PBE0-D3(BJ) predicts that the gas-phase reaction GaMe2(NC4H8) → GaMe2 + NC4H8 (NC4H8: pyrrolidino) has a length of the Ga-N bond to the dissociating ligand before dissociation of 1.820 Å, a summed Wiberg-Mayer bond order to the departing ligand of 1.01, a relaxed bond force constant k_relaxed for the bond that dissociates of 352 N/m, a q_Bader(LG), reactant (LG = leaving group) of -0.56 e and an electronic dissociation energy to unrelaxed fragments of 344 kJ mol⁻¹.